Q: What does r2SCAN with HSE06 band edges + a hydrogenic model with r2SCAN's band mass give for H incorporated on the O sublattice (HO) in rhombohedral GaInZnO₄ [#160] (on the 3a site with 1 Ga + 3 Zn neighbours at a mean 1.98 Å, in the growth that favours it most, with chemical potentials relative to the elements of -0.71 eV for H and -3.07 eV for O) (remark: not checked against measurements)?
A: The formation energy (charge 0, Fermi level at VBM) is 1.44 eV.

Q: What does ωB97M-V/SMD//B3LYP-D4 give for rupture of the Si–O bond of Si(OH)F₂-OSiH₃ (a molecular model of SiO₂) by F⁻-assisted water attack in aqueous medium (3 further explicit waters, etchant at 1 mol/L, associative path) (remark: this method missed its lab check)?
A: The relative Gibbs energy of the pre-reactive complex (25 °C, separated reactants as zero) is 10.1 kJ mol⁻¹, the first transition-state free energy with respect to infinitely separated reactants (silicon–oxygen bond formation and hydrogen transfer, 25 °C) is 40.9 kJ mol⁻¹, the ΔG(INT) vs. separated reactants (adduct, 25 °C) is 5.0 kJ mol⁻¹, the Gibbs free energy of TS2 (Si–O bond cleavage with H transfer) relative to the separated reactants at 25 °C is 31.6 kJ mol⁻¹ and the Gibbs free energy of the product complex relative to the separated reactants at 25 °C is 7.3 kJ mol⁻¹.

Q: What does rev-vdW-DF2 with spin-orbit coupling give for a parallel bilayer of BN in Ab Bc stacking (under a vertical pressure of 1 GPa, sites lettered from the bottom, anions in capitals) (remark: not checked against measurements)?
A: The absolute K-point VBM position (referenced to the vacuum above) is -5.883 eV, the fraction of the VBM state localized on layer 1 from the bottom is 100 %, the fraction of the VBM state localized on layer 2 from the bottom is 0.00 %, the energy of the conduction band bottom at M with the top-side vacuum level set to zero is -1.462 eV, the CBM weight on layer 1 from the bottom is 35 % and the CBM weight on layer 2 from the bottom is 65 %.

Q: What does DFT (PBEsol) give for A15 AlNb₃ [#223] (r2SCAN structure) (remark: the lattice has imaginary phonons at 295 K in one or more functionals)?
A: The Sharvin conductance per unit area through the (001) plane is 0.949 ×10¹⁵ S/m², the Sharvin conductance per unit area through the (110) plane is 0.996 ×10¹⁵ S/m² and the Sharvin conductance per unit area through the (111) plane is 1.01 ×10¹⁵ S/m².

Task: estimate the optB86b-vdW result for a parallel bilayer of MoS2 in AbA BcB stacking (sites lettered from the bottom, anions in capitals) (remark: not checked against measurements).
Answer: electrostatic potential jump from the vacuum below to the vacuum above -59.2 mV, rigid-layer shear mode frequency 22.0 cm^-1, out-of-plane rigid-layer mode frequency 36.3 cm^-1, ΔE_VB at K (two highest valence bands) 64 meV and average electrostatic potential at the top-layer atoms relative to the bottom-layer atoms -57.2 mV

Q: What does r2SCAN+rVV10//rev-vdW-DF2 give for solid Co(C8H12)(C9H7) (C8H12 has SMILES CC1=C(C)C(C)=C1C, C9H7 has SMILES c1cc[c-]2cccc2c1) (molecular crystal, space group P21, 2 formula units per primitive cell) (remark: the same calculation in rev-vdW-DF2 missed its lab check on differences between like compounds; melting and decomposition are ignored; a very soft mode may overstate the entropy and pressure)?
A: The decimal logarithm of the saturated vapour pressure in Pa at 25 °C is -1.6, the decimal logarithm of the saturated vapour pressure in Pa at 75 °C is 1.0, the decimal logarithm of the saturated vapour pressure in Pa at 125 °C is 2.9 and the temperature at which the vapour pressure of the solid reaches 1 Torr is 376 K.

Task: estimate the r2SCAN+rVV10//rev-vdW-DF2 result for Al(N(CH₃)₂)F* → Al(N(CH₃)₂)* + F* on Al-terminated RuAl(100) (remark: the same calculation in rev-vdW-DF2 missed its lab check).
Answer: E_TS − E_IS, with the adsorbed reactant as initial state 0.97 eV

Q: What does transition-state theory on HSE06-D3(BJ)//r2SCAN+rVV10 give for the reaction C6H15OSi* + H* → C6H16OSi at a full inhibitor layer of (tert-butyl)(dimethylamino)dimethylsilane (bound by SiMe2(tBu)(NMe2) + H* → SiC6H15* + C2H7N; 2.1 per nm²) on amorphous SiO₂ with 4.1 OH/nm² (1.45 nm² cell) (remark: r2SCAN+rVV10 missed its lab check on layers' densities and losses; one patch of a glass that a learned potential made; the products lie above the transition state; the slab has a lower form)?
A: The activation energy of the forward reaction from the local Arrhenius slope at 250 °C is 1.37 eV and the log10 of the forward rate constant in s⁻¹ at 250 °C is -0.3.

Task: estimate the ωB97M-V//ωB97X-D3(BJ) result for gaseous LuBr (name: lutetium monobromide) (remark: not checked against measurements).
Answer: vertical ionization energy 7.24 eV and adiabatic ionisation potential (AIP) 7.19 eV

Task: estimate the harmonic transition-state theory on RPBE//rev-vdW-DF2 result for the reaction Ti(CH3)2Cp2* → Ti(CH3)Cp2* + CH3* on Si-terminated C54-TiSi2(111) precovered with 8.8 Si per nm² (1.82 nm² cell) (remark: the search may have missed a lower arrangement of the layer; may be too fast, as any rise to the separated fragments isn't counted).
Answer: log10 of the reactive sticking coefficient at 300 °C -9.2

Q: What does r2SCAN-D4//ωB97X-D3(BJ) give for the Cl⁻ + W(NH₂)⁺ ion-pair channel of gas-phase WCl(NH₂) under electron impact (remark: not checked against measurements; a ground state's spin is unsure)?
A: The thermochemical threshold at 0 K is 7.92 eV.

Q: What does transition-state theory on r2SCAN+rVV10 give for tricarbonyl(trimethylenemethane)ruthenium adsorbed on a full inhibitor layer of benzotriazole (bound by benzotriazole → C6H4N3* + ½ H2; 4.7 per nm²) on Cu(111) (clean surface) (1.48 nm² cell, gas at 10 Pa) (remark: not checked against measurements; with estimated vibrations)?
A: The log10 θ_eq of the intact molecule at 250 °C, neglecting reactions is -10.1.

Task: estimate the rev-vdW-DF2//r2SCAN+rVV10 result for the reaction 1/2 H2(g) → H(surface) on restructured bare (010) surface of β-Ga₂O₃ following adsorption of 7.3 hydrogen atoms per square nanometer (1.37 nm² cell) (remark: not checked against measurements; a rebuilt layer, which a real surface needn't reach).
Answer: mean reaction energy between zero coverage and this coverage -0.55 eV and avg. reaction energy, initial coverage 2.9 nm⁻², final coverage as stated -0.50 eV

Q: What does DFT (PBEsol) give for diffusion of Mo-site Ge via Mo vacancies in cubic Mo [#229] (path: the lowest for long-range travel) (remark: this method missed its lab check)?
A: The lowest eigenvalue of the saddle-point elastic dipole tensor relative to the orientation-averaged ground state (positive for lattice expansion) is -4.7 eV, the intermediate principal value of the saddle-point elastic dipole tensor relative to the orientation-averaged ground state (positive = expansive) is 0.8 eV and the maximum eigenvalue of the elastic dipole difference P_saddle − ⟨P_gs⟩, with ⟨ ⟩ the average over orientations (positive = expansive) is 2.7 eV.

Task: estimate the r2SCAN on HSE06 geometries result for a pair made of N incorporated on the O sublattice and H in an interstitial position (N_O–Hᵢ) in alpha-Al₂O₃ (charge +1, spin 1/2, about C1 symmetry, nucleus: N with 1 H at 1.03 Å and 4 Al at 1.93 to 2.22 Å, part of the defect and with the most spin).
Answer: ¹⁴N quadrupole coupling constant e²qQ/h 4.34 MHz and local spin population from Voronoi analysis 0.611 electrons

Q: What does TASK give for Heusler InCu₂Sc [#225] (remark: not checked against measurements)?
A: The ρλ at constant λ is 13.6 ×10⁻¹⁶ Ω m².

Q: What does optB88-vdW//rev-vdW-DF2 give for the reaction O2* → 2 O* on N-terminated ε-TaN(10-11) (remark: the same calculation in rev-vdW-DF2 missed its lab check; probably too high; it probably has a faster way to split; no saddle, as the path falls straight to the products; a reactant or product has no intact minimum)?
A: The E_a,app along the proposed path (gas-phase reactant as reference) is -5.02 eV.

Task: estimate the r2SCAN+rVV10//rev-vdW-DF2 result for atomic H adsorbed on Ir(111) precovered with 1.9 (MeCp) per nm² (1.61 nm² cell) (remark: the same calculation in rev-vdW-DF2 missed its lab check on clean surfaces).
Answer: E_form (ref. H₂(g)) -0.55 eV

Q: What does hybrid DFT (HSE06) give for a Si dangling bond (backed by two Si and one O) with added OH near the interface of HfO2 on Si(001) (0.6 Å into the Si from interface 2, the lower (001) face of Si against HfO2) (remark: one site in one model; the site was built around H, so may be tight; a lower structure may be missing; not checked against measurements)?
A: The passivation reaction energy (negative if exothermic) exchanging atoms with O2 molecules and H2 molecules (Fermi level at mid-gap of Si) is -4.83 eV and the reaction energy for passivation by H₂O with release of 1/2 H₂ (E_F at Si mid-gap, negative = exothermic) is -2.22 eV.

Task: estimate the DFT (r2SCAN) result for interstitial B at the coincidence interface of Al-terminated θ-CuAl2(001) with TiN(001) (one solute atom per 0.72 nm², matched at 1:4 surface cells, rotated by 0°, TiN strained by 0.3% and 0.3%) (remark: not checked against measurements; an idealized interface, with no sites tried inside the TiN).
Answer: lowest segregation energy relative to an interstitial site in bulk CuAl₂ (negative = favored) -0.38 eV

Q: What does r2SCAN+rVV10 give for wurtzite AlN with B on 16.7% of the cation sites, with the dopants filling adjacent basal planes in turn (stress-free, Al40B8N48 cell, uniform polarization reversal through the layered hexagonal structure)?
A: The switched charge density along c divided by two (P_s) is 145.2 μC cm⁻², the mean displacement of the anion sublattice relative to the cation sublattice is 1.205 Å and the effective charge of an anion over its travel is -2.97 e.

Q: What does transition-state theory on ωB97M-V//r2SCAN+rVV10 give for dicarbonyl(cyclopentadienyl)(ethyl)ruthenium adsorbed on β-Si₃N₄(0001) surface with OH and NH densities of 6.0 and 6.0 nm⁻², respectively (1.50 nm² cell, gas at 10 Pa) (remark: not checked against measurements; the slab has a lower form)?
A: The log10 θ_eq of the intact molecule at 250 °C, neglecting reactions is -7.2.

Q: What does r2SCAN+rVV10 give for adsorbed Ru cluster of size n = 3 on Si(111) whose top Si atoms each carry one H (lowest form found, including any reaction with the surface) (remark: it reacts with the surface, and a lower structure may well be missing)?
A: The shortest intracluster Ru–Ru distance is 2.85 Å, the d_min to surface H is 1.77 Å, the sum of the Hirshfeld spin moments of the cluster atoms is 0.0 μB and the adhesion energy relative to the free cluster frozen in its supported geometry (positive = bound) is 12.48 eV.

Q: What does DFT (r2SCAN) give for an O atom (bonded to 2 In, 1 Ga and 1 Zn; 3.77 Å from the defect) at interstitial H (charge +1; as a hydroxyl; nearest metals Ga at 2.3 Å, Ga at 2.3 Å, Zn at 2.7 Å, In at 2.8 Å and Zn at 3.0 Å) in amorphous In-Ga-Zn oxide (In:Ga:Zn = 2:1:2) (remark: not checked against measurements; a learned potential made the glass; without the cell's charged background, about 0.2 eV higher per unit of positive charge; with the core hole its sign may differ)?
A: The initial-state ΔBE(O 1s) vs. the O mean in the defect-free film is 0.10 eV and the initial-state oxygen 1s core-electron binding energy minus that of the same atom without the defect is 0.16 eV.

Task: estimate the r2SCAN+rVV10 result for initially clean InP(110) after adsorption of 16.3 Cl atoms per nm² (1.47 nm² cell) (remark: a rebuilt layer, which a real surface needn't reach).
Answer: average Bader atomic charge before the modification, for lifted surface P bonded to 1 of the added Cl -0.82 e, average Bader charge after modification on lifted surface P bonded to 1 added Cl 0.52 e, average pre-modification P–In bond distance over the unbroken backbonds of lifted surface P coordinated to 1 added Cl 2.509 Å and average post-modification P–In bond distance over the unbroken backbonds of lifted surface P coordinated to 1 added Cl 2.546 Å

Task: estimate the r2SCAN+rVV10 result for Y-doped monoclinic Hf₀.₅Zr₀.₅O₂ (P21/c) with Y on 6.25% of cation sites and charge-compensating vacancies on 1.56% of O sites (clamped to the polar phase's (001) plane at -1% biaxial strain, in its own lowest orientation, one quasi-random Hf15Zr15Y2O63 cell).
Answer: effective number of nearest neighbors of O 3.4 and d_mean(O), bond length 2.126 Å

Q: What does RPBE on r2SCAN+rVV10 geometries give for the short-circuited Mo(110)/Pca2_1-Hf₀.₅Zr₀.₅O₂(001)/Mo(110) heterostructure (8 cation planes thick, ordered alloy, bcc Mo strained to fit the film, abrupt single-domain model, polarization counted from cubic fluorite, with Nb in place of all the outermost cations and 1/2 O added for each outermost cation at its top interface, polarized toward the top interface) (remark: the same calculation in HSE06 missed its lab check)?
A: The Φ_n (P pointing away from the interface) is 1.48 eV, the electron Schottky barrier height with polarization pointing toward the interface is 1.46 eV, the p-type Schottky barrier with polarisation pointing away from the interface is 2.67 eV and the hole Schottky barrier height with polarization pointing toward the interface is 2.68 eV.

Task: estimate the HSE06 on r2SCAN geometries result for an O atom (bonded to 1 In, 1 Ga and 2 Zn at 1.91 to 2.22 Å) in a-In–Ga–Zn–O with cation ratio In:Ga:Zn = 5:1:6 (defect-free, quenched sample 1) (remark: such values missed their lab check; a learned potential made the glass).
Answer: ¹⁷O quadrupole coupling C_Q (eQV_zz/h) 2.03 MHz

Task: estimate the CCSD(T)//ωB97X-D3(BJ) result for the electron-attachment-induced fragmentation of vapor-phase AsH₂ into AsH⁻ and neutral H (remark: not checked against measurements).
Answer: thermochemical threshold at 0 K 1.87 eV

Task: estimate the a collision-limit estimate on ωB97M-V//PBE0-D3(BJ) result for the gas-phase reaction Cd(OH)2 → Cd(OH) + OH (remark: not checked against measurements).
Answer: log10 of the upper-bound first-order rate constant (s⁻¹) in the high-pressure limit at 200 °C -20.6, log10 of the upper-bound first-order rate constant (s⁻¹) in the high-pressure limit at 300 °C -14.0 and log10 of the upper-bound first-order rate constant (s⁻¹) in the high-pressure limit at 400 °C -9.3

Q: What does binary-encounter-Bethe (BEB) theory on Hartree-Fock orbitals with an ωB97M-V threshold give for gaseous ZnCl(O2CH) (name: chloro(formato)zinc) (remark: not checked against measurements)?
A: The maximum total electron ionization cross section σ_max is 9.75 Å² and the E(σ_max) for electron-impact ionization is 90 eV.

Q: What does a collision-limit estimate on PBE0-D3(BJ) give for the gas-phase reaction BrF3 → BrF2 + F (remark: not checked against measurements)?
A: The log10 of the upper-bound first-order rate constant (s⁻¹) in the high-pressure limit at 200 °C is -7.7, the log10 of the upper-bound first-order rate constant (s⁻¹) in the high-pressure limit at 300 °C is -3.3 and the log10 of the upper-bound first-order rate constant (s⁻¹) in the high-pressure limit at 400 °C is -0.3.